Simulation summary

We ran ωB97X-D3(BJ) on gaseous SiCl2(NH2)2 (name: diaminodichlorosilane) and found that its stockholder (Hirshfeld) charge on Si is 0.41 e, its Hirshfeld charge per Cl atom is -0.14 e and its stockholder (Hirshfeld) charge on each amido group is -0.06 e. We ran ωB97X-D3(BJ) on gaseous SiHMeCl (name: chlorohydrido(methyl)silicon) and found that its stockholder (Hirshfeld) charge on Si is 0.27 e, its Hirshfeld partial charge on the terminal hydrogen bound to the central silicon is -0.07 e, its Hirshfeld charge of the methyl ligand is -0.06 e, its stockholder (Hirshfeld) charge on Cl is -0.14 e, its Hirshfeld spin population on the Si atom is 0.75 and its Hirshfeld spin population on the terminal H atom bonded to the central Si is 0.06. When gaseous SiMeF (name: fluoro(methyl)silicon) is calculated with ωB97X-D3(BJ), the stockholder (Hirshfeld) charge on Si is 0.31 e, the Hirshfeld charge of the methyl ligand is -0.10 e and the stockholder (Hirshfeld) charge on F is -0.21 e. When gaseous SiF3(OPh)⁻ (doublet, anion of: trifluoro(phenoxy)silane) is calculated with ωB97X-D3(BJ) (remark: the ion is at best metastable), the stockholder (Hirshfeld) charge on Si is 0.30 e, the lowest Hirshfeld (stockholder) charge at any one fluorine centre is -0.31 e, the most positive Hirshfeld charge on a single F atom is -0.26 e, the Hirshfeld charge on the phenoxo ligand is -0.47 e, the Hirshfeld spin population on the Si atom is 0.65 and the min. Hirshfeld spin on one F atom is 0.02. When gaseous SiH3(vinyl)⁺ (doublet, cation of: vinylsilane) is calculated with ωB97X-D3(BJ), the stockholder (Hirshfeld) charge on Si is 0.46 e, the Hirshfeld charge per terminal H on the central Si atom is -0.01 e, the q$_{Hirshfeld}$(vinyl) is 0.58 e, the Hirshfeld spin population on the Si atom is 0.07, the lowest Hirshfeld atomic spin population of any monatomic H ligand on the central Si is 0.00 and the highest Hirshfeld spin population on one terminal hydrogen atom bound to the central silicon is 0.05. We ran ωB97X-D3(BJ) on gaseous Si(NMe2)(OMe)3⁺ (doublet, cation of: (dimethylamino)trimethoxysilane) and found that its stockholder (Hirshfeld) charge on Si is 0.60 e, its net Hirshfeld charge on the dimethylamide ligand is 0.55 e, its Hirshfeld charge summed over the atoms of a single methoxo ligand is -0.05 e, its Hirshfeld spin population on the Si atom is 0.03, its Hirshfeld spin on the dimethylamide ligand is 0.93 and its Hirshfeld spin population on each methoxy ligand is 0.02. When gaseous Si(vinyl)Cl2⁻ (singlet, anion of: dichloro(vinyl)silicon) is calculated with ωB97X-D3(BJ), the stockholder (Hirshfeld) charge on Si is -0.06 e, the q$_{Hirshfeld}$(vinyl) is -0.30 e and the Hirshfeld charge per Cl atom is -0.32 e. When gaseous SiCl2(AsH3)⁻ (doublet, in loosely held pieces, anion of: (arsine)dichlorosilicon) is calculated with ωB97X-D3(BJ), the stockholder (Hirshfeld) charge on Si is -0.18 e, the Hirshfeld charge per Cl atom is -0.33 e, the Hirshfeld spin population on the Si atom is 0.69 and the unpaired spin population on each chlorine from Hirshfeld analysis is 0.08.